Calculated properties

[PBEsol (partly with r2SCAN force constants) + T-matrix and Boltzmann transport] B1 magnesium oxide, H interstitial defect, charge -1, defect conc. 1E20 cm-3, w/o free-carrier scattering (remark: the same calculation in r2SCAN missed its lab check on dopants that give free carriers; the defect's scattering is probably a little low): lattice thermal conductivity at 300 K (free paths limited by boundaries to 20 nm) = 16.3 W/(m K), lattice thermal conductivity at 300 K (free paths limited by boundaries to 100 nm) = 25.0 W/(m K), lattice thermal conductivity at 300 K (free paths limited by boundaries to 1000 nm) = 33.0 W/(m K)
[PBEsol (partly with r2SCAN force constants) + T-matrix and Boltzmann transport] bixbyite indium oxide, As incorporated on the O sublattice, charge state +1, off-center As, free-carrier scattering neglected (remark: the same calculation in r2SCAN missed its lab check on dopants that give free carriers; the defect's scattering is probably a little low): lattice thermal conductivity at 300 K (1e17 defects/cm³) = 12.8 W/(m K), lattice thermal conductivity at 300 K (1e18 defects/cm³) = 12.7 W/(m K), lattice thermal conductivity at 300 K (1e19 defects/cm³) = 12.1 W/(m K), lattice thermal conductivity at 300 K (1e20 defects/cm³) = 9.07 W/(m K)
[HSE06 (partly with r2SCAN force constants) + T-matrix and Boltzmann transport] wurtzite aluminum nitride, Mo incorporated on the Al sublattice, direction-averaged, q = +3, n_def = 1e20 cm⁻³, carrier-phonon scattering not included (remark: the same calculation in r2SCAN missed its lab check on dopants that give free carriers; the defect's scattering is probably a little low; from a small supercell, whose images affect the defect strongly): lattice thermal conductivity at 300 K (free paths limited by boundaries to 20 nm) = 24.2 W/(m K), lattice thermal conductivity at 300 K (free paths limited by boundaries to 100 nm) = 43.7 W/(m K), lattice thermal conductivity at 300 K (free paths limited by boundaries to 1000 nm) = 69.4 W/(m K)
[HSE06 (partly with r2SCAN force constants) + T-matrix and Boltzmann transport] AlSb [F-43m], Sn on Al's site, charge +1, no free-carrier scattering, 1e20 defects/cm³ (remark: the same calculation in r2SCAN missed its lab check on dopants that give free carriers; the defect's scattering is probably a little low): lattice thermal conductivity at 300 K (with only the defect's force-constant change) = 56.9 W/(m K)
[PBEsol (partly with r2SCAN force constants) + T-matrix and Boltzmann transport] diamond (carbon), Mg interstitial defect, neutral charge state (remark: the same calculation in r2SCAN missed its lab check; from a small supercell, whose images affect the defect strongly): lattice thermal conductivity at 300 K (1e17 defects/cm³) = 2290 W/(m K), lattice thermal conductivity at 300 K (1e18 defects/cm³) = 2090 W/(m K), lattice thermal conductivity at 300 K (1e19 defects/cm³) = 1280 W/(m K), lattice thermal conductivity at 300 K (1e20 defects/cm³) = 471 W/(m K)
[PBEsol (partly with r2SCAN force constants) + T-matrix and Boltzmann transport] monoclinic gallium oxide, Fe interstitial defect, defects with charge +1 and 3 unpaired electrons, no phonon scattering by free carriers, mean over crystal directions (remark: the same calculation in r2SCAN missed its lab check on dopants that give free carriers; the defect's scattering is probably a little low; leaves out scattering by the defect's spin or reorientation; rough, as an atom is too loosely held to be harmonic): lattice thermal conductivity at 300 K (1e17 defects/cm³) = 17.0 W/(m K), lattice thermal conductivity at 300 K (1e18 defects/cm³) = 16.9 W/(m K), lattice thermal conductivity at 300 K (1e19 defects/cm³) = 16.2 W/(m K), lattice thermal conductivity at 300 K (1e20 defects/cm³) = 12.8 W/(m K), lattice thermal conductivity at 300 K (1e21 defects/cm³) = 6.05 W/(m K)
[PBEsol (partly with r2SCAN force constants) + T-matrix and Boltzmann transport] zinc-blende GaSb [F-43m], C on Sb's site, charge -1, no free-carrier scattering, 1e20 defects/cm³ (remark: the same calculation in r2SCAN missed its lab check on dopants that give free carriers; the defect's scattering is probably a little low; the host's gap nearly or wholly closes in this functional): lattice thermal conductivity at 300 K (with only the defect's force-constant change) = 20.6 W/(m K)
[PBEsol (partly with r2SCAN force constants) + T-matrix and Boltzmann transport] 3C-gallium phosphide, In incorporated on the Ga sublattice, uncharged defects, concentration 1×10^20 cm^-3 (remark: the same calculation in r2SCAN missed its lab check): lattice thermal conductivity at 300 K (with only the defect's mass change) = 58.0 W/(m K), lattice thermal conductivity at 300 K (with only the defect's force-constant change) = 80.3 W/(m K)
[r2SCAN + T-matrix and Boltzmann transport] cubic BAs [F-43m], Mg on B's site, charge -1, no free-carrier scattering, 1e20 defects/cm³ (remark: this method missed its lab check on dopants that give free carriers): lattice thermal conductivity at 300 K (with only the defect's mass change) = 1010 W/(m K), lattice thermal conductivity at 300 K (with only the defect's force-constant change) = 133 W/(m K)
[HSE06 (partly with r2SCAN force constants) + T-matrix and Boltzmann transport] 3C-silicon carbide [No. 216], Sb incorporated on the Si sublattice, q = +1, no scattering by free electrons or holes (remark: the same calculation in r2SCAN missed its lab check on dopants that give free carriers; the defect's scattering is probably a little low; may not be converged in the phonon mesh; rough, as it's largely extrapolated to long waves; from a small supercell, whose images affect the defect strongly): lattice thermal conductivity at 300 K (1e21 defects/cm³) = 71.1 W/(m K)
[HSE06 (partly with r2SCAN force constants) + T-matrix and Boltzmann transport] wurtzite gallium nitride [No. 186], Ba incorporated on the Ga sublattice, charge -1, defect conc. 1E20 cm-3, w/o free-carrier scattering (remark: the same calculation in r2SCAN missed its lab check on dopants that give free carriers; the defect's scattering is probably a little low; from a small supercell, whose images affect the defect strongly): lattice thermal conductivity at 300 K (perpendicular to c) = 83.8 W/(m K), lattice thermal conductivity at 300 K (along c) = 79.9 W/(m K)
[r2SCAN + T-matrix and Boltzmann transport] zincblende GeSi [No. 216], Co incorporated on the Ge sublattice, ordered cell, defect charge -1, defect density 1e20 cm⁻³, scattering by free carriers not included (remark: this method missed its lab check on dopants that give free carriers; rough, as its electronic state depends on the k-points; the real, disordered material conducts heat much less well; rough, as its distortion may be an artifact of one k-point): lattice thermal conductivity at 300 K (free paths limited by boundaries to 20 nm) = 7.57 W/(m K), lattice thermal conductivity at 300 K (free paths limited by boundaries to 100 nm) = 14.6 W/(m K), lattice thermal conductivity at 300 K (free paths limited by boundaries to 1000 nm) = 22.0 W/(m K)
[HSE06 (partly with r2SCAN force constants) + T-matrix and Boltzmann transport] diamond cubic silicon [No. 227], Al on a lattice site, q = -1, no scattering by free electrons or holes (remark: the same calculation in r2SCAN missed its lab check on dopants that give free carriers): lattice thermal conductivity at 300 K (1e17 defects/cm³) = 174 W/(m K), lattice thermal conductivity at 300 K (1e18 defects/cm³) = 173 W/(m K), lattice thermal conductivity at 300 K (1e19 defects/cm³) = 169 W/(m K), lattice thermal conductivity at 300 K (1e20 defects/cm³) = 143 W/(m K), lattice thermal conductivity at 300 K (1e21 defects/cm³) = 86.9 W/(m K)
[r2SCAN + T-matrix and Boltzmann transport] ZnInGaO4 (indium gallium zinc oxide) [No. 160], Zr incorporated on the In sublattice, ordered structure, charge state +1, phonon-carrier scattering neglected, directionally averaged (remark: this method missed its lab check on dopants that give free carriers; the defect's scattering is probably a little low; the change in the bonds probably reaches beyond the atoms calculated; the real, disordered material conducts heat much less well): lattice thermal conductivity at 300 K (1e17 defects/cm³) = 24.8 W/(m K), lattice thermal conductivity at 300 K (1e18 defects/cm³) = 24.7 W/(m K), lattice thermal conductivity at 300 K (1e19 defects/cm³) = 24.6 W/(m K), lattice thermal conductivity at 300 K (1e20 defects/cm³) = 23.5 W/(m K), lattice thermal conductivity at 300 K (1e21 defects/cm³) = 18.6 W/(m K)
[HSE06 (partly with r2SCAN force constants) + T-matrix and Boltzmann transport] α-alumina, Bi incorporated on the Al sublattice, isotropic average, with 1e20 neutral defects per cm³ (remark: the same calculation in r2SCAN missed its lab check; may not be converged in the phonon mesh): lattice thermal conductivity at 300 K (with only the defect's mass change) = 26.2 W/(m K), lattice thermal conductivity at 300 K (with only the defect's force-constant change) = 29.7 W/(m K)
[r2SCAN + T-matrix and Boltzmann transport] tetragonal rutile tin dioxide, H incorporated on the O sublattice, charge state +1, free-carrier scattering neglected, directionally averaged (remark: this method missed its lab check on dopants that give free carriers; the defect's scattering is probably a little low; rough, as a distortion around the defect is nearly unstable): lattice thermal conductivity at 300 K (1e17 defects/cm³) = 47.1 W/(m K), lattice thermal conductivity at 300 K (1e18 defects/cm³) = 46.7 W/(m K), lattice thermal conductivity at 300 K (1e19 defects/cm³) = 43.7 W/(m K), lattice thermal conductivity at 300 K (1e20 defects/cm³) = 31.1 W/(m K), lattice thermal conductivity at 300 K (1e21 defects/cm³) = 12.9 W/(m K)
[PBEsol (partly with r2SCAN force constants) + T-matrix and Boltzmann transport] zincblende indium phosphide [No. 216], Na incorporated on the In sublattice, charge -2, defect conc. 1E20 cm-3, w/o free-carrier scattering (remark: the same calculation in r2SCAN missed its lab check on dopants that give free carriers; the defect's scattering is probably a little low): lattice thermal conductivity at 300 K (free paths limited by boundaries to 20 nm) = 3.11 W/(m K), lattice thermal conductivity at 300 K (free paths limited by boundaries to 100 nm) = 5.67 W/(m K), lattice thermal conductivity at 300 K (free paths limited by boundaries to 1000 nm) = 9.07 W/(m K)
[PBEsol (partly with r2SCAN force constants) + T-matrix and Boltzmann transport] ZB indium arsenide, Be incorporated on the In sublattice, charge -1, defect conc. 1E20 cm-3, w/o free-carrier scattering (remark: the same calculation in r2SCAN missed its lab check on dopants that give free carriers; the host's gap nearly or wholly closes in this functional): lattice thermal conductivity at 300 K (with only the defect's mass change) = 16.2 W/(m K)
[HSE06 (partly with r2SCAN force constants) + T-matrix and Boltzmann transport] wurtzite zinc oxide, vanadium incorporated on the Zn sublattice, charge state +3, free-carrier scattering neglected, directionally averaged (remark: the same calculation in r2SCAN missed its lab check on dopants that give free carriers; the defect's scattering is probably a little low): lattice thermal conductivity at 300 K (1e17 defects/cm³) = 54.0 W/(m K), lattice thermal conductivity at 300 K (1e18 defects/cm³) = 53.1 W/(m K), lattice thermal conductivity at 300 K (1e19 defects/cm³) = 46.5 W/(m K), lattice thermal conductivity at 300 K (1e20 defects/cm³) = 27.7 W/(m K), lattice thermal conductivity at 300 K (1e21 defects/cm³) = 10.9 W/(m K)
[PBEsol (partly with r2SCAN force constants) + T-matrix and Boltzmann transport] wurtzite beryllium oxide, Li interstitial defect, direction-averaged, q = +1, n_def = 1e20 cm⁻³, carrier-phonon scattering not included (remark: the same calculation in r2SCAN missed its lab check on dopants that give free carriers; the defect's scattering is probably a little low): lattice thermal conductivity at 300 K (free paths limited by boundaries to 20 nm) = 47.5 W/(m K), lattice thermal conductivity at 300 K (free paths limited by boundaries to 100 nm) = 113 W/(m K), lattice thermal conductivity at 300 K (free paths limited by boundaries to 1000 nm) = 198 W/(m K)
[HSE06 (partly with r2SCAN force constants) + T-matrix and Boltzmann transport] c-boron nitride, Al interstitial defect, charge +3, defect conc. 1E20 cm-3, w/o free-carrier scattering (remark: the same calculation in r2SCAN missed its lab check on dopants that give free carriers; the defect's scattering is probably a little low): lattice thermal conductivity at 300 K (free paths limited by boundaries to 20 nm) = 45.3 W/(m K), lattice thermal conductivity at 300 K (free paths limited by boundaries to 100 nm) = 90.4 W/(m K), lattice thermal conductivity at 300 K (free paths limited by boundaries to 1000 nm) = 161 W/(m K)
[r2SCAN + T-matrix and Boltzmann transport] cubic aluminum arsenide, P incorporated on the Al sublattice, charge +2, defect conc. 1E20 cm-3, w/o free-carrier scattering (remark: this method missed its lab check on dopants that give free carriers; the defect's scattering is probably a little low): lattice thermal conductivity at 300 K (free paths limited by boundaries to 20 nm) = 7.74 W/(m K), lattice thermal conductivity at 300 K (free paths limited by boundaries to 100 nm) = 18.7 W/(m K), lattice thermal conductivity at 300 K (free paths limited by boundaries to 1000 nm) = 39.4 W/(m K)
[PBEsol (partly with r2SCAN force constants) + T-matrix and Boltzmann transport] cubic gallium arsenide, Er incorporated on the Ga sublattice, neutral charge state (remark: the same calculation in r2SCAN missed its lab check; from a small supercell, whose images affect the defect strongly): lattice thermal conductivity at 300 K (1e17 defects/cm³) = 35.7 W/(m K), lattice thermal conductivity at 300 K (1e18 defects/cm³) = 34.3 W/(m K), lattice thermal conductivity at 300 K (1e19 defects/cm³) = 28.2 W/(m K), lattice thermal conductivity at 300 K (1e20 defects/cm³) = 16.8 W/(m K), lattice thermal conductivity at 300 K (1e21 defects/cm³) = 7.18 W/(m K)
[r2SCAN + T-matrix and Boltzmann transport] zincblende boron phosphide, O incorporated on the P sublattice, neutral charge state with 1 unpaired electron (remark: this method missed its lab check; leaves out scattering by the defect's spin or reorientation): lattice thermal conductivity at 300 K (1e17 defects/cm³) = 472 W/(m K), lattice thermal conductivity at 300 K (1e18 defects/cm³) = 466 W/(m K), lattice thermal conductivity at 300 K (1e19 defects/cm³) = 416 W/(m K), lattice thermal conductivity at 300 K (1e20 defects/cm³) = 241 W/(m K), lattice thermal conductivity at 300 K (1e21 defects/cm³) = 84.8 W/(m K)